Simulation summary

trigonal Mn5In3O14 in P31m; PBE+U; formation energy from the elements -1.47 eV/atom
rhombohedral AgInTcCl6 in R3; optB88-vdW; formation energy from the elements -0.95 eV/atom
orthorhombic Cr5B4C2 in Cmmm; PBE; formation energy from the elements -0.09 eV/atom
monoclinic Cd2Sn2S3Se in Pm; LDA (remark: doubtful: it includes the strain energy of another functional's geometry); formation energy from the elements -0.52 eV/atom
monoclinic AgCuPdSn in Pm; LAK (remark: doubtful: it includes the strain energy of another functional's geometry); formation energy from the elements -0.04 eV/atom
CdZnSSe in Pmm2; LDA (remark: doubtful: it includes the strain energy of another functional's geometry); formation energy from the elements -0.66 eV/atom
monoclinic Bi2Sb2SeTe5 in Cm; r2SCAN (remark: doubtful: it includes the strain energy of another functional's geometry); formation energy from the elements -0.14 eV/atom
Ti2CoNiGe2 in Pmn21; PBE; formation energy from the elements -0.64 eV/atom